First-principles data

formula & space group & case & method & energy relative to zinc blende [meV per atom] \\
\hline
NaCl-type indium antimonide & - & - & PET-OMAD-S (machine-learned potential) & 81.43 \\
wurtzite ZnS & P63mc & started as wurtzite & PET-MAD-S 1.6 (machine-learned potential) & 3.08 \\
CdSe & Fm-3m & - & rSCAN & 112.0 \\
NaCl-type cadmium telluride & - & - & PET-OMat-S (machine-learned potential) & 176.8 \\